Computed values

Task: estimate the DFT-PBEsol result for Co3PtCu3 [R3m] (remark: without LO-TO splitting).
Answer: highest zone-center phonon 281 cm⁻¹

Task: estimate the DFT-PBEsol result for the (100) surface of LaRhPtAl2 [P4/nmm] (8.7 Å film).
Answer: density of states within about 0.2 eV of the Fermi level 0.733 states/eV per atom

Task: estimate the HISS result for a slab cut parallel to the (10-10) plane of Sc3Pt2Ga3 (thickness: approx. 12 Å, indexing: ordered cell).
Answer: work function 3.61 eV

Q: What does SOGGA give for a v_S^× center (next to 1 Ag and 3 Ni) in rhombohedral Ni6AgS8 [No. 148] (vs. pure elements, 30 atoms/cell) (remark: doubtful: it includes the strain energy of another functional's geometry)?
A: The formation energy is 1.32 eV.

Task: estimate the DFT-PBEsol result for a Sc_Nd center in CaCu5-type NdPt5 (1 out of 6).
Answer: substitution energy 1.07 eV

Q: What does DFT (LDA) give for Ca3Ag3As2P [P-62m]?
A: The volume is 19.5 Å³ per atom.

Q: What does DFT-PBEsol give for cubic Fr2NaFeCl6 [No. 225]?
A: The magnetic moment is 0.50 μB per atom.

Task: estimate the SevenNet-0 (machine-learned potential) result for a Cl_O center (4-fold site) in triclinic BaCaRu2O8 [No. 2] (1 out of 24).
Answer: substitution energy 0.41 eV

Q: What does r2SCAN+rVV10 give for a Te_As center (site 1 of 3) in rhombohedral Ga5PAs3Sb [No. 160] (1 out of 12) (remark: doubtful)?
A: The substitution energy is 1.02 eV.

Q: What does DFT (LDA) give for a sheet of Zr2SSeTe2 [Pm] (3 layers)?
A: The work function is 5.10 eV.

Q: What does DFT-PBEsol give for a Mn_Ni^× center (site 1 of 2) in hexagonal MnNi6Zn [No. 187] (24 atoms per supercell)?
A: The density of states within about 0.4 eV of the Fermi level is 1.130 states/eV per atom, the spin polarisation near the Fermi level is -4.64 %, the net spin moment of the cell is 19 μB and the largest spin moment on one atom is 3.027 μB.

Q: What does DFT-PBEsol give for a Se_Sb center (site 1 of 3) in monoclinic Ga7P2As2Sb3 [No. 8] (1 out of 9) (remark: doubtful)?
A: The substitution energy is -0.48 eV.